A two-dimensional crystal of MoWO6 (strained +0.8% along both in-plane axes) was studied in DFT-LDA (remark: doubtful), where its ionization potential (IP) equals 8.26 eV.
Within r²SCAN+D4, a two-dimensional crystal of AsSbSe2Te is found to have an ionization potential (IP) of 5.35 eV.
A two-dimensional crystal of Pt3S3Te2Se (strained -1% along both in-plane axes) was studied in DFT-LDA (remark: doubtful), where its ionization potential (IP) equals 5.24 eV.
Within DFT-LDA, a two-dimensional crystal of tin diselenide is found to have an ionization potential (IP) of 6.11 eV.